First-principles data

Crystal & Space group & System & Theory & Remark & Result \\
\hline
alpha-GaN & - & Ca incorporated on the Ga sublattice neighboring Sn incorporated on the Ga sublattice, charge +1, spin 1/2, about C1 symmetry, nucleus: N with 3 Ga at 1.95 to 1.99 Å and 1 Ca at 2.24 Å, with the most spin & HSE & - & isotropic ¹⁴N hyperfine coupling a 28.8 MHz; axial ¹⁴N hyperfine coupling b (A∥ = a + 2b) 36.0 MHz; quadrupole coupling eQVzz/h of ¹⁴N 3.91 MHz; field-gradient asymmetry η 0.02; net spin on the atom (in its Voronoi cell) 0.762 electrons; net s spin on the atom (in its PAW sphere) 0.020 electrons \\
BN & F-43m & N on B's site, charge +1, spin 1/2, about C3v symmetry, nucleus: N with 4 B at 1.55 to 1.57 Å, 2.4 Å from the atom with the most spin, mean of 3 alike & DD-PBE0 on HSE06 geometries & - & isotropic ¹⁴N hyperfine coupling a 6.13 MHz; axial ¹⁴N hyperfine coupling b (A∥ = a + 2b) 1.43 MHz; quadrupole coupling eQVzz/h of ¹⁴N -0.16 MHz; net spin on the atom (in its Voronoi cell) 0.022 electrons \\
wurtzite AlN & P6_3mc & Ge incorporated on the Al sublattice neighboring Si incorporated on the Al sublattice, charge -1, spin 1/2, about Cs symmetry, nucleus: N with 1 Si at 1.68 Å and 2 Al at 1.84 Å, 2.62 Å from the atom with the most spin & DD-PBE0 on HSE06 geometries & this charge is never the stable one & isotropic ¹⁴N hyperfine coupling a 32.4 MHz; axial ¹⁴N hyperfine coupling b (A∥ = a + 2b) 3.43 MHz; quadrupole coupling eQVzz/h of ¹⁴N 0.98 MHz; net spin on the atom (in its Voronoi cell) 0.081 electrons \\